Calculations on FeCu<sub>2</sub>Cl<sub>6</sub> (P-1) with r2SCAN+U+rVV10 yield an E<sub>f</sub> of -0.81 eV per atom. With DFT-r2SCAN, we obtain for Sn<sub>2</sub>IrY<sub>3</sub> (Pnma) an E<sub>f</sub> of -0.90 eV per atom. With r2SCAN+U, we obtain for V<sub>3</sub>CrMg<sub>2</sub>O<sub>8</sub> (R-3) an E<sub>f</sub> of -2.68 eV per atom. Calculations on K2TlIrBr6 (R-3) with r2SCAN+rVV10 yield an E<sub>f</sub> of -1.09 eV per atom. With DFT-r2SCAN, we obtain for InY<sub>14</sub>La (Amm2) an E<sub>f</sub> of -0.03 eV per atom. Calculations on Ga<sub>2</sub>AgNi<sub>2</sub> (P4/mbm) with DFT-r2SCAN yield an E<sub>f</sub> of -0.23 eV per atom. Calculations on Ga<sub>3</sub>Cr<sub>4</sub>V<sub>2</sub>N<sub>3</sub> (C2/c) with DFT-r2SCAN yield an E<sub>f</sub> of -0.61 eV per atom. With DFT-r2SCAN, we obtain for U<sub>4</sub>GdN<sub>4</sub>S<sub>5</sub> (I4/mmm) an E<sub>f</sub> of -1.86 eV per atom. With r2SCAN+rVV10, we obtain for Bi<sub>2</sub>CeRb<sub>3</sub>Te<sub>6</sub> (C2/m) an E<sub>f</sub> of -1.03 eV per atom. With DFT-r2SCAN, we obtain for NaS<sub>3</sub> (P2<sub>1</sub>/c) an E<sub>f</sub> of -0.53 eV per atom. Calculations on In<sub>5</sub>AgZr<sub>2</sub> (Pbam) with DFT-r2SCAN yield an E<sub>f</sub> of -0.35 eV per atom. Calculations on MgSc<sub>3</sub>N (Cm) with DFT-r2SCAN yield an E<sub>f</sub> of -0.83 eV per atom. With r2SCAN+rVV10, we obtain for InZnMgBr<sub>5</sub> (C2/c) an E<sub>f</sub> of -1.17 eV per atom. With r2SCAN+rVV10, we obtain for CuSbTe<sub>2</sub> (R-3m) an E<sub>f</sub> of -0.01 eV per atom. Calculations on Rb3Bi2UTe6 (C2/m) with r2SCAN+rVV10 yield an E<sub>f</sub> of -0.90 eV per atom. With DFT-r2SCAN, we obtain for CoScAs (P-62m) an E<sub>f</sub> of -0.94 eV per atom.